## monoclinic BiO4P in P2_1/m, Pb substitutional on Bi, optimal growth conditions for forming the defect
r²SCAN with HSE06 band edges results
energy of defect formation with the Fermi level at the gap centre: -0.10 eV

## monoclinic AuGaNb in P2_1/m, 197Au Mössbauer effect
r2SCAN results
QS(Au): 0.35 mm/s
Au-site V_zz: 3.33 ×10²¹ V/m²
EFG asymmetry parameter η at the Au site: 0.06